At the HISS level, a (11-20)-oriented surface of RbLi2YCl6 (space group R-3, No. 148) (d_slab = 9.7 Å) shows a calculated band gap E_g of 6.60 eV.